- Cs2SrCdI6 (space group P21/c): r2SCAN+rVV10 calculated E_gap 2.9 eV
- monoclinic Ge2WO7 (space group C2, #5): r2SCAN+rVV10 magnetization M 0.0 μ_B/atom
- CoRhS3 (space group R-3): HSE06 calculated minimum direct band gap 1.16 eV
- triclinic BaAgZnO3 (space group P1, #1): r²SCAN calculated density 5.56 g/cm^3, decomposition energy ΔEd (compound minus competing phases) 110 meV atom⁻¹, cohesive energy per atom 4.00 eV/atom
- trigonal SrSn2Sb2As4 (space group P-3m1, #164): r²SCAN decomposition energy ΔEd (compound minus competing phases) 27 meV atom⁻¹, density of states at the Fermi level 0.05 per eV per atom
- BaFe2P4 (space group I4/mmm), double counting: fixed, bands: pbesol, kelvin: 600: PBEsol+DMFT at 600 K with a fixed double counting, paramagnetic energy gap from paramagnetic DMFT 0.0 eV, DMFT mass enhancement 1.35, γ_DMFT per f.u. 13.8 mJ/(mol K²), largest screened local moment along one axis from paramagnetic DMFT 0.32 μB, max. local √⟨m_z²⟩ (DMFT) 1.72 μB
- rhombohedral TaB6 (space group R-3m, #166): r²SCAN atomic volume 8 A^3/atom
- orthorhombic (ClO2F)(ClO3F) (space group P212121, #19): r2SCAN+rVV10 ΔEf -0.2 eV/atom
- NaCd2AuS4 (space group Cmmm): r2SCANh calculated E_gap 0.6 eV
- monoclinic MgSiO3 (space group C2/c, #15): r²SCAN calculated density 2.89 g/cm^3, decomposition energy ΔEd (compound minus competing phases) 143 meV atom⁻¹, cohesive energy per atom 5.91 eV/atom; vs measured: MgSiO3 (enstatite, Pbca): density 3.194 g/cm³ (298 K, X-ray diffraction)
- triclinic SrSc2SiO6 (space group P-1, #2): r²SCAN atomic volume 14 A^3/atom
- orthorhombic Ca4V3O7 (space group Immm, #71): r2SCAN+U G-modulus 77 GPa, elastic modulus 192 GPa